HSE gives the (100) surface of Cu2GeSSe2 [Cmc21] (11.5 Å film) a conduction band minimum below the vacuum level of 3.99 eV. r²SCAN gives a neutral iron monovacancy in TiFeNiAl [F4̄3m, No. 216] (32-atom simulation cell) (remark: doubtful) a density of states N(E) averaged over approximately EF ± 0.4 eV of 0.452 states/eV per atom, a spin polarisation in the vicinity of the Fermi level of 31.97 %, a total spin magnetic moment of the cell of 5.982 μB and a largest atomic spin magnetic moment of 1.327 μB. r²SCAN predicts that gallium at the silicon position in Fe₂Al₃Si [Fd3̄m, No. 227] (site fraction 1/4) has a substitution energy E_sub of 1.03 eV. GGA-PBEsol gives a VNiGe(100) slab [P2₁/m, No. 11] (film 10.9 angstroms in thickness) a WF of 4.34 eV. LDA predicts that Sr4Rh2Au2CN [I4/mmm] (remark: doubtful: it includes the strain energy of another functional's geometry) has a ΔEf of -0.55 eV per atom. HSE12s gives neutral germanium on the silver site (10-fold site) in Ag₅Ge₂O₆ [P3̄1m, No. 162] (39-atom simulation cell) a density of states N(E) averaged over approximately EF ± 0.4 eV of 0.118 states/eV per atom. HSE gives a SrZnIn₂Sn(100) slab [I4mm, No. 107] (film 7.1 angstroms in thickness) a theoretical energy gap of 0.00 eV. r²SCAN predicts that an ordered Cs₁.₅Rb₁.₅Bi(112̄0) slab [P3m1, No. 156] (film 12.9 angstroms in thickness) has a conduction band minimum below the vacuum level of 2.02 eV. HSE gives a neutral tellurium monovacancy in KCrSeTe [R3m, No. 160] (28-atom simulation cell) (remark: doubtful) a theoretical largest gap near EF of 0.769 eV. r²SCAN predicts that Pb substituting for Ga (site 1 of 2) in In3GaAs4 [Cm] (1 in 6) has a substitution energy E_sub of 1.02 eV. HSE06+D3(BJ) predicts that Nb substituting for Sn (site 2 of 3) in HfSn3S8 [Pm] (1 in 6) (remark: doubtful: a missing or small moment may come from starting with too little spin, or none) has a theoretical largest gap near EF of 0.328 eV, a theoretical occupied-unoccupied gap of 0.000 eV, a total spin magnetic moment of the cell of 0.000 μB and a largest atomic spin magnetic moment of 0.000 μB. r²SCAN gives a neutral barium monovacancy in BaRu₂BP [I4mm, No. 107] (25-atom simulation cell) a mean outward relaxation of the nearest neighbours around the defect of -0.026 angstrom and a maximum atomic displacement in the host lattice of 0.221 angstrom. GGA-PBEsol gives the (010) surface of Zr2NiCu [P21/m] (8.3 Å film) a surface energy per unit area of 2.03 J/m2. r2SCAN+D3(BJ)-ATM predicts that tantalum at the tungsten position (site 2 of 2) in W₂TiMoSe₈ [Cm, No. 8] (site fraction 1/4) has a density of states N(E) averaged over approximately EF ± 0.4 eV of 0.424 states/eV per atom. r²SCAN gives a TiMo₄(101̄1) slab [R3̄m, No. 166] (film 11.0 angstroms in thickness) a WF of 3.51 eV. HSE gives a BaAuZnIn(112̄0) slab [R3m, No. 160] (film 4.5 angstroms in thickness) (remark: doubtful: the gap is so narrow that the bands may be crossed or inverted) a theoretical energy gap of 0.02 eV. r2SCAN+D3(BJ)-ATM+SOC gives a neutral Pt vacancy in Ru2PtGa3 [P4/mmm] (24-atom cell, from the pure elements) an E_f of 1.19 eV. HISS predicts that an InAl₄P₂As₃(010) slab [Cm, No. 8] (film 4.0 angstroms in thickness) (remark: doubtful: it includes the strain energy of another functional's geometry) has a surface energy per unit area of 0.70 J/m2. GGA-PBEsol gives Ti6WIr5 [Cmmm] a lowest optical phonon frequency at Γ (imaginary shown as negative) of 76.83 cm-1. SCAN+rVV10 predicts that RbAg₃Se₂ [C2/m, No. 12] (remark: doubtful: it includes the strain energy of another functional's geometry) has a ΔEf of -0.47 eV per atom. SOGGA gives a NaSO₄(001) slab [P1̄, No. 2] (film 5.8 angstroms in thickness) a theoretical smallest valence-to-conduction band gap at the same k-point of 4.403 eV. r²SCAN gives the (010) surface of Fe5Sn [C2/m] (8.2 Å film) a density of states N(E) averaged over approximately EF ± 0.2 eV of 0.537 states/eV per atom, a spin polarisation in the vicinity of the Fermi level of -42.69 % and a largest atomic spin magnetic moment of 2.980 μB. r2SCAN+D3(BJ)-ATM predicts that tantalum at the vanadium position (site 2 of 3) in Ba₂V₃O₉ [P2₁, No. 4] (site fraction 1/6) has a substitution energy E_sub of -0.57 eV. r²SCAN gives Ag8Cu [R-3] a ΔEf of 0.04 eV per atom. r²SCAN gives a neutral molybdenum monovacancy (next to 6 Te) in WMo₃S₄Te₄ [P6̄m2, No. 187] (48-atom simulation cell) (remark: doubtful) a total spin magnetic moment of the cell of 0.286 μB and a largest atomic spin magnetic moment of 0.038 μB. r²SCAN predicts that palladium at the molybdenum position in Mo₂Ga₂C [P6₃/mmc, No. 194] (site fraction 1/16) has a density of states N(E) averaged over approximately EF ± 0.4 eV of 0.357 states/eV per atom. HSE gives Hf substituting for Zr (next to 2 In and 10 Zr) in Zr5In [P-62m] (1 in 30) a substitution energy E_sub of 0.07 eV. DD-r2SCANH predicts that neutral lithium on the tellurium site in Li₃HTeO₄ [P2₁/m, No. 11] (36-atom simulation cell) (remark: doubtful) has a theoretical largest gap near EF of 4.009 eV. PET-OMat-S (machine-learned potential) gives MgCu₂Zn₄ [I4/mmm, No. 139] a ΔEf of -0.08 eV per atom. HISS gives a neutral tantalum monovacancy (site 3 of 3) in Ta₃MoAs₃P [Cm, No. 8] (24-atom simulation cell) a density of states N(E) averaged over approximately EF ± 0.4 eV of 0.262 states/eV per atom. r2SCAN+rVV10 gives tin at the nickel position in La₂CoNiO₆ [R3̄, No. 148] (site fraction 1/4) a total spin magnetic moment of the cell of 7.998 μB and a largest atomic spin magnetic moment of 1.571 μB. HSE gives Bi substituting for Te (site 3 of 7) in HgZn7SeTe7 [Pm] (1 in 14) a theoretical occupied-unoccupied gap of 0.000 eV.